DFT results

We ran GGA-PBEsol on ordered NbCoSi₀.₅Ge₀.₅ in P-4m2 (-1.2% uniaxial strain parallel to [001]) and found that its directionally averaged hole effective mass (harmonic mean) is 0.564 m_e, its strain energy is 1.913 meV per atom and its stress along the uniaxial loading direction (positive for tension) is -3.495 GPa. We ran r2SCAN meta-GGA on MgZr7 in Immm and found that its V/N is 23 A^3/atom.